Simulation summary

At the DFT (r2SCAN) level, tetragonal RbCuMnS2 (space group #119) shows a Rb 4p orbital occupancy per atom of 6.0, a centroid of the occupied Rb 4p PDOS (E_VBM = 0) of -11.43 eV, a Cu 3d orbital occupancy per atom of 9.8, a centroid of the occupied Cu 3d PDOS (E_VBM = 0) of -1.83 eV, a Mn 3d orbital occupancy per atom of 5.5 and a centroid of the occupied Mn 3d PDOS (E_VBM = 0) of -2.51 eV.

At the DFT (r2SCAN) level, triclinic PtGe3P2 (space group #1) shows a P 3p orbital occupancy per atom of 3.5 and a centroid of the occupied P 3p PDOS (E_VBM = 0) of -4.13 eV.

At the r2SCAN+U level, MgMnSnF6 (space group P312) shows a Mn 3d orbital occupancy per atom of 5.1, a centroid of the occupied Mn 3d PDOS (E_VBM = 0) of -2.09 eV, a Sn 5s orbital occupancy per atom of 1.9, a centroid of the occupied Sn 5s PDOS (E_VBM = 0) of -3.76 eV, a Sn 5p orbital occupancy per atom of 0.6 and a centroid of the occupied Sn 5p PDOS (E_VBM = 0) of -5.34 eV.

According to DFT (r2SCAN), cubic NaPdH3 (space group #221) has a Pd 4d orbital occupancy per atom of 9.2, an EF-referenced center of mass of the occupied Pd 4d partial DOS of -3.89 eV, a H 1s orbital occupancy per atom of 1.3 and an EF-referenced center of mass of the occupied H 1s partial DOS of -5.46 eV.

At the DFT (r2SCAN) level, monoclinic KGaP2S7 (space group #5) shows a S 3p orbital occupancy per atom of 4.5 and a centroid of the occupied S 3p PDOS (E_VBM = 0) of -2.29 eV.

At the DFT (r2SCAN) level, orthorhombic MnPd5Au6 (space group #71) shows a Mn 3d orbital occupancy per atom of 5.4, an EF-referenced center of mass of the occupied Mn 3d partial DOS of -3.40 eV, a Pd 4d orbital occupancy per atom of 9.5, an EF-referenced center of mass of the occupied Pd 4d partial DOS of -2.20 eV, an Au 5d orbital occupancy per atom of 9.7 and an EF-referenced center of mass of the occupied Au 5d partial DOS of -4.28 eV.

According to DFT (r2SCAN), Y2GaSnGe (space group Pmmn) has a Sn 5s orbital occupancy per atom of 1.3, an EF-referenced center of mass of the occupied Sn 5s partial DOS of -7.40 eV, a Sn 5p orbital occupancy per atom of 2.6, an EF-referenced center of mass of the occupied Sn 5p partial DOS of -2.98 eV, a Ge 4s orbital occupancy per atom of 1.4 and an EF-referenced center of mass of the occupied Ge 4s partial DOS of -8.47 eV.

At the DFT (r2SCAN) level, ZrTiNi2 (space group R-3m) shows a Zr 4d orbital occupancy per atom of 3.2, an EF-referenced center of mass of the occupied Zr 4d partial DOS of -2.38 eV, a Ti 3d orbital occupancy per atom of 2.9, an EF-referenced center of mass of the occupied Ti 3d partial DOS of -2.18 eV, a Ni 3d orbital occupancy per atom of 8.8 and an EF-referenced center of mass of the occupied Ni 3d partial DOS of -2.51 eV.

According to DFT (r2SCAN), tetragonal HfMnGe (space group #139) has a Ge 4p orbital occupancy per atom of 3.3 and an EF-referenced center of mass of the occupied Ge 4p partial DOS of -3.51 eV.

At the r2SCAN+rVV10 level, orthorhombic K2CuSb (space group #63) shows a K 3p orbital occupancy per atom of 6.0, a centroid of the occupied K 3p PDOS (E_VBM = 0) of -14.78 eV, a Cu 3d orbital occupancy per atom of 9.8, a centroid of the occupied Cu 3d PDOS (E_VBM = 0) of -1.88 eV, a Sb 5s orbital occupancy per atom of 1.7 and a centroid of the occupied Sb 5s PDOS (E_VBM = 0) of -8.46 eV.

At the r2SCAN+rVV10 level, triclinic C12H42Cl14N6Pb (space group #2) shows a N 2p orbital occupancy per atom of 3.9, a centroid of the occupied N 2p PDOS (E_VBM = 0) of -7.95 eV, a H 1s orbital occupancy per atom of 0.6, a centroid of the occupied H 1s PDOS (E_VBM = 0) of -6.44 eV, a Pb 6s orbital occupancy per atom of 2.0 and a centroid of the occupied Pb 6s PDOS (E_VBM = 0) of -5.79 eV.

According to DFT (r2SCAN), Ti2V4Fe3C3 (space group C2/c) has a Ti 3d orbital occupancy per atom of 2.8, an EF-referenced center of mass of the occupied Ti 3d partial DOS of -2.31 eV, a V 3d orbital occupancy per atom of 3.9, an EF-referenced center of mass of the occupied V 3d partial DOS of -2.65 eV, a Fe 3d orbital occupancy per atom of 6.7 and an EF-referenced center of mass of the occupied Fe 3d partial DOS of -2.59 eV.

At the r2SCAN+rVV10 level, monoclinic NiBi3Te (space group #11) shows a Ni 3d orbital occupancy per atom of 8.9, an EF-referenced center of mass of the occupied Ni 3d partial DOS of -2.09 eV, a Bi 6s orbital occupancy per atom of 1.9, an EF-referenced center of mass of the occupied Bi 6s partial DOS of -11.01 eV, a Bi 6p orbital occupancy per atom of 3.0 and an EF-referenced center of mass of the occupied Bi 6p partial DOS of -3.27 eV.

According to DFT (r2SCAN), Ca2Au7Zn (space group P-4m2) has an Au 5d orbital occupancy per atom of 9.8, an EF-referenced center of mass of the occupied Au 5d partial DOS of -4.54 eV, a Zn 3d orbital occupancy per atom of 10 and an EF-referenced center of mass of the occupied Zn 3d partial DOS of -7.53 eV.

At the DFT (r2SCAN) level, orthorhombic MgScGaS4 (space group #62) shows a Sc 3d orbital occupancy per atom of 1.5, a Ga 4s orbital occupancy per atom of 0.9, a centroid of the occupied Ga 4s PDOS (E_VBM = 0) of -7.70 eV, a Ga 4p orbital occupancy per atom of 1.7, a S 3p orbital occupancy per atom of 4.9 and a centroid of the occupied S 3p PDOS (E_VBM = 0) of -2.05 eV.

At the DFT (r2SCAN) level, BaPdF5 (space group P-1) shows a Ba 5p orbital occupancy per atom of 6.0, a centroid of the occupied Ba 5p PDOS (E_VBM = 0) of -10.72 eV, a Pd 4d orbital occupancy per atom of 8.0, a centroid of the occupied Pd 4d PDOS (E_VBM = 0) of -2.86 eV, a F 2p orbital occupancy per atom of 5.6 and a centroid of the occupied F 2p PDOS (E_VBM = 0) of -3.86 eV.